Simulation summary

Crystal  Symmetry  Theory  Result
Tl2Ba2PbCu2O8  I4/mmm  r2SCAN  E_hull 54 meV per atom; cohesion energy 4.17 eV/atom; mass per unit volume 8.21 g/cm^3; ΔHf (incl. SOC) -1.366 eV/atom
La2Mg3Zn2  C2/m  r2SCAN  bulk modulus K 44 GPa
CsRbY2S4  P-6m2, no. 187  r2SCAN+rVV10 shifted to the HSE06 gap  RI (long-wavelength limit) 2.15; electronic contribution to the dielectric constant 4.61; n(589 nm) 2.24; optical anisotropy Δn in the long-wavelength limit 0.058; double refraction for 589 nm light 0.072; Abbe number (νd) 16
CrCoNi14  Amm2  r2SCAN  ΔHf 0.04 eV/atom
ruthenium tetroxide (RuO4)  C2/c, no. 15  r2SCAN+rVV10  average QTAIM charge of Ru 2.44 e; average QTAIM charge of O -0.61 e
C20H12B2Br2  P2_1/c, no. 14  r2SCAN+rVV10  per-atom electron population of the occupied C(2p) states 3.1; per-atom electron population of the occupied H(1s) states 0.7; occupied H 1s band center relative to the valence band maximum -5.83 eV; per-atom electron population of the occupied B(2p) states 2.0; per-atom electron population of the occupied Br(4p) states 5.2; occupied Br 4p band center relative to the valence band maximum -2.35 eV
YAl3Cl12  P3_112, no. 151  r2SCAN+rVV10 shifted to the HSE06 gap  RI (long-wavelength limit) 1.63; electronic contribution to the dielectric constant 2.65; n(589 nm) 1.65; optical anisotropy Δn in the long-wavelength limit 0.009; double refraction for 589 nm light 0.010; Abbe number (νd) 47
K2CaMnBr6  R-3, no. 148  r2SCAN+U+rVV10  net magnetization 0.00 μB/atom
LaYBr6  C2/m  HSE06  theoretical smallest valence-to-conduction band separation at the same k-point 4.63 eV; theoretical band-gap energy (incl. SOC) 4.41 eV
VFeGe  Ima2, no. 46  r2SCAN  net magnetization 0.00 μB/atom
Rb2LiRhF6  R-3m  r2SCAN  mean atoms-in-molecules (AIM) basin volume for Rb 23.0 Å^3; mean atoms-in-molecules (AIM) basin volume for Li 3.0 Å^3; mean atoms-in-molecules (AIM) basin volume for Rh 11.6 Å^3; mean atoms-in-molecules (AIM) basin volume for F 13.8 Å^3
V6InGa  Pm-3, no. 200  r2SCAN  net magnetization 0.00 μB/atom
Ca3Ni4In7  C2/m  r2SCAN  shortest Ni–In distance 2.59 Å; shortest Ca–Ni distance 3.08 Å
ZnCoFe4O8  R3m, no. 160  r2SCAN+U shifted to the HSE06 gap  ordinary-ray index of refraction at a wavelength of 589 nm 2.36; refractive index at 589 nm for light polarized along c 2.30
TiTa8W2  C2/m, no. 12  r2SCAN  normalized volume derivative of the magnetic moment, (V/M)(dM/dV) 20.3; bulk modulus (K) 206 GPa
V3W2Cr  Cmmm, no. 65  r2SCAN  ΔHf -0.02 eV/atom